DFT results

monoclinic tantalum niobium nitride TaNbN (Cm, #8) by rev-vdW-DF2 → volume 13.4 Å³ per atom
monoclinic intermetallic CoPt3CuNi3 (C2, #5) by EAM (force field) → volume 12.1 Å³ per atom
monoclinic PbSbO2I (P2_1/m, #11) by DFT-r2SCAN → volume 24.7 Å³ per atom
NaLiMn2Cl6 (R3) by SevenNet-0 (machine-learned potential) → volume 22.6 Å³ per atom
Ta2Ti3Pt3 (Cmmm) by MACE-MPA-0 (machine-learned potential) → volume 16.2 Å³ per atom
rhombohedral Cd2Zn3S2Se3 (R3m, #160) by DFT-r2SCAN → volume 23.7 Å³ per atom
NbVNi12In2 (I4/mmm) by DFT-PBEsol → volume 11.9 Å³ per atom
trigonal Y9Al3SO2 (P-3m1, #164) by DFT-r2SCAN → volume 22.8 Å³ per atom